Computed values

SnClF3 (Cmcm) (at 4 GPa) was studied in PBEsol+D3(BJ), where its average volume per atom equals 15.6 Å3/atom.
Within N12, GaCu₄ (No. 87) is found to have an average DOS within approximately ±0.2 eV of the Fermi level of 0.284 states/eV per atom.